Calculated properties

- Al2Cu4HfCa in No. 187: r2SCAN cell volume per atom 16.5 A^3/atom
- TaWMo2 in Imm2: r2SCAN imaginary part of the interband dielectric function at 0.5 eV 38, imaginary part of the interband dielectric function at 0.75 eV 33, imaginary part of the interband dielectric function at 1 eV 35, imaginary part of the interband dielectric function at 1.25 eV 35, imaginary part of the interband dielectric function at 1.5 eV 31, imaginary part of the interband dielectric function at 2 eV 24
- Nd2LaCs3Se6 in No. 12: r2SCAN+rVV10 (remark: 4f levels left out) E_hull 2 meV/atom, mass per unit volume 5.19 g cm⁻³
- Al(HPO4)(H2PO4)·H2O in No. 14: r2SCAN+rVV10 shear modulus 36.8 GPa, modulus of elasticity 89.8 GPa, Poisson's ratio 0.22, mass per unit volume 2.58 g cm⁻³, B 50.1 GPa, A^U 0.71
- SrCuZn2F8 in Cmmm: r2SCAN+U saturation magnetization 0.073 T
- palladium monotelluride (PdTe) in No. 225: r2SCAN real permittivity ε′ at 633 nm -16, imaginary dielectric function ε_2(633 nm) 3.2
- SnPtNi14 in No. 38: r2SCAN mean Bader atomic volume of nickel 11.0 Å3, mean Bader atomic volume of platinum 16.8 Å3, mean Bader atomic volume of tin 13.6 Å3
- PdPt12Zn3 in P4/mmm: r2SCAN optical reflectivity R at 450 nm 61 %, optical reflectivity R at 550 nm 69 %, optical reflectivity R at 633 nm 71 %, optical reflectivity R at 650 nm 72 %